Simulation summary

PBEsol run on Cu3TaAs2I2 in Cmm2, #35, external pressure of 6 GPa finished: softest optical mode frequency at q = 0 (negative if unstable) = 45.38 cm⁻¹
PBEsol run on Al5P3As2 in I-4m2, #119, (110) biaxial strain, ε = -0.75% finished: softest optical mode frequency at q = 0 (negative if unstable) = 78.83 cm⁻¹, relative permittivity ε_r (electronic contribution, averaged over directions) = 8.737, long-wavelength index of refraction (isotropic average) = 2.956
PBE run on hcp Al finished: softest optical mode frequency at q = 0 (negative if unstable) = 134.7 cm⁻¹
PBEsol run on SrSnO3 in R-3m, on the lattice of SrTiO3 finished: softest optical mode frequency at q = 0 (negative if unstable) = 131.6 cm⁻¹, relative permittivity ε_r (electronic contribution, averaged over directions) = 3.958, long-wavelength index of refraction (isotropic average) = 1.989, birefringence n_∥ − n_⊥ relative to the optic axis = 0.000
LDA run on cubic NaTaO3, +3% biaxial strain in (001), no Poisson relaxation (remark: doubtful) finished: softest optical mode frequency at q = 0 (negative if unstable) = -171.4 cm⁻¹
PET-OMat-S (machine-learned potential) run on SnO2 in P3221 finished: softest optical mode frequency at q = 0 (negative if unstable) = 93.65 cm⁻¹
PET-OMat-S (machine-learned potential) run on LiNa2CuS2 in P-6m2, #187 finished: softest optical mode frequency at q = 0 (negative if unstable) = 81.84 cm⁻¹
MACE-MPA-0 (machine-learned potential) run on Mo7Co in Cmmm, #65 finished: softest optical mode frequency at q = 0 (negative if unstable) = 97.45 cm⁻¹